| Formula | System | Theory | Remark | Average effective coordination number of Si | Average nearest-neighbor bond length of Si [angstrom] | Average atoms-in-molecules (AIM) charge on silicon [e] | Average bond vector change in regions remote from the dopants [angstrom] |
|---|---|---|---|---|---|---|---|
| freestanding (101)-oriented tetragonal HfO2 (P42/nmc) thin film with a thickness of 6 cation layers | indexed on a 3.6 × 3.6 × 5.2 Å cell, bare, doped with 1 Si for Hf per 45 Å² cell, dopants in the outermost cation layer | r2SCAN+rVV10 | not checked against measurements; the doped film is only metastable | 4.0 | 1.644 | 3.19 | 0.03 |